Crystal; Symmetry; Case; Method; Remark; Result
Co3Ag2Ru3; P3m1; -; GGA-PBEsol; not the ground state; bulk modulus 214 GPa
ordered BeS0.5Se0.5; P-4m2; under 1.5 GPa pressure; HSE; -; theoretical smallest direct gap 3.589 eV
YPdP; P63/mmc; +3% biaxial strain in (0001), no Poisson relaxation; r²SCAN; without LO-TO splitting; top optical phonon 255 cm⁻¹
CoWN2; P63mc; -; MS-PBEl; not the ground state; net moment 0.66 μB per atom